## orthorhombic SnPbO2 [Pmmn], (122) surface plane
r2SCAN+rVV10 results
surface energy: 0.10 J/m2

## LiGe3SbTe5 [R3m], (0001) surface
r2SCAN+rVV10 results
remark: may be polar
surface energy: 0.52 J/m2

## YMgAl [P-62m], (30-31) surface
DFT-r2SCAN results
surface energy: 1.30 J/m2

## Ca6Sn2NF [Fm-3m], (331) surface
DFT-r2SCAN results
remark: may be polar
surface energy: 0.90 J/m2

## monoclinic Zr24P8H [P2], (102) surface plane
r2SCAN+rVV10 results
surface energy: 2.15 J/m2

## tetragonal In5RuY [P4/mmm], (113) surface plane
DFT-r2SCAN results
surface energy: 1.01 J/m2

## PdTe [P42/m], (102) surface
r2SCAN+rVV10 results
surface energy: 0.73 J/m2

## trigonal Nb2Mn2Zn2O9 [P-3c1], (01-14) surface plane
DFT-r2SCAN results
surface energy: 0.99 J/m2

## rhombohedral Re4As6Se3 [R3m], (11-23) surface plane
r2SCAN+rVV10 results
surface energy: 1.26 J/m2

## cubic BeZn3Te4 [P-43m], (110) surface plane
DFT-r2SCAN results
surface energy: 0.33 J/m2

## orthorhombic Ga2Ca5As6 [Pbam], (041) surface plane
DFT-r2SCAN results
surface energy: 0.73 J/m2

## tetragonal Hg2SiS4 [I-42m], (100) surface plane
r2SCAN+rVV10 results
surface energy: 0.35 J/m2